DFT results

At the PW91 level, a 2D sheet of Mo₃SeS₅ (remark: doubtful: it includes the strain energy of another functional's geometry) shows an energy of mixing from MoS2 and MoSe2 as such sheets of -0.896 meV/atom.